Calculated properties

At the r²SCAN level, Au5VAs in P4/mmm, #123 (remark: not the ground state) shows a net magnetization of 0.42 μB per atom. At the DFT-LDA level, ZrSnS2Se2 in C2/m, #12 (remark: doubtful: it includes the strain energy of another functional's geometry) shows an E_f of -0.97 eV per atom. According to GGA-PBEsol, Al5AuMoTa in Pmm2, #25 (remark: without LO-TO splitting) has a highest Γ-point phonon frequency of 375 cm⁻¹. At the PET-OMat-S (machine-learned potential) level, Pd7Hf in Fm-3m, #225 (P = 6 GPa) shows a volume of 15.2 Å³ per atom.